Calculated properties

r2SCAN meta-GGA predicts that the Rh vacancy on Si-terminated B20 RhSi(110) (ideal bulk truncation, energetically most favorable termination) (remark: not checked against measurements; a lower path may exist) has a Vineyard pre-exponential factor of the jump rate along [001] of 31 THz and an absolute value of the imaginary vibrational frequency at the transition state, along [001] of 3.2 THz. rev-vdW-DF2 predicts that an overlayer of F atoms on the mixed Si/Ti termination of C54-type TiSi2(131) (axes chosen so that a < b < c) (A = 1.11 nm²) (remark: the surface itself rearranges; lies above a mixture of thinner and denser layers in rev-vdW-DF2) has a work function at a coverage of 14.5 per nm² of 6.06 eV and a mean Bader partial charge summed over each adsorbate, at 14.5 adsorbates per square nanometer of -0.81 e. rev-vdW-DF2 gives the reaction CO* → C* + O* on Mo(110) precovered with 8.9 C per nm² (1.12 nm² cell) (remark: this method missed its lab check on clean surfaces' barriers; the layer has a lower arrangement that the search missed; the surface itself rearranges; the layer rearranges into a higher form than its reference, and a lower one may exist; may include a further rebuilding of the surface; any barrier to entering the layer is left out) an E_a,app (from the gas-phase reactant) of -1.60 eV. RPBE//rev-vdW-DF2 predicts that dissociation of adsorbed H2 into 2 adsorbed H atoms on Rh(211) at a H precoverage of 15.0 nm⁻² (A = 1.07 nm²) (remark: getting through the layer probably has a higher barrier; it binds differently on the clean surface) has a ΔΔE_TS (covered − clean, each vs. gas phase) of 0.54 eV. r2SCAN meta-GGA predicts that an In atom (bonded to 6 O; 3.73 Å from the defect) at an O vacancy holding two H (charge +2; as one H on metal and a hydroxyl; the missing O was bonded to 2 In and 2 Ga; nearest metals Ga at 1.8 Å, Ga at 2.2 Å, In at 2.4 Å, In at 2.5 Å and Zn at 3.5 Å) in amorphous multicomponent oxide with In, Ga and Zn cations in a mole ratio of 4:2:3 (remark: not checked against measurements; a learned potential made the glass; without the cell's charged background, about 0.2 eV higher per unit of positive charge; with the core hole its sign may differ) has an initial-state In 1s core-level shift (CLS) from the mean In binding energy in the defect-free film of 0.17 eV and an initial-state contribution to the In 1s binding energy shift, referenced to the same atom with no defect present of -0.09 eV. r2SCAN meta-GGA predicts that wurtzite AlN doped with 50% Sc on the cation sites (single-domain (0001) epitaxial film, -2% biaxial strain, alloy modeled by one Al24Sc24N48 SQS) (remark: not checked against measurements) has a C11 of 293 GPa, a C12 of 160 GPa, a C13 of 139 GPa, a C33 of 175 GPa and a C44 of 93 GPa. r²SCAN ΔSCF on r²SCAN+rVV10 geometries predicts that a Cl atom (bonded to Hf; one of 4 alike) of intact adsorbed HfCl4 on F/a-SiO2 at 4.1 F atoms nm⁻² (areal coverage of 0.69 per square nanometer) (remark: its lab check passed, but had no case like this; one small patch, and a learned potential made the glass; the surface is metastable, as it has a lower form) has a Cl 2p3/2 BE (vs. E_vac of the adsorbate-free surface, one-point calibration to experiment) of 205.39 eV. ωB97M-V/SMD//B3LYP-D4 gives the first intermediate in the aqueous cleavage of the Si-O bond of SiF3-OSi(OH)3 (a cluster model of SiO2) by water (helped by H2PO4⁻) (3 further explicit waters, etchant at 1 mol/L, associative path; at this point: adduct) a Wiberg bond order between the central Si and the leaving O of 0.70, a partial charge on the central Si from IAO population analysis of 2.04 e and an IAO partial charge of the leaving oxygen atom of -1.03 e.